Computed values

KScTi2O6 (space group C2/c)
functional: HISS
theoretical E_g (direct): 5.873 eV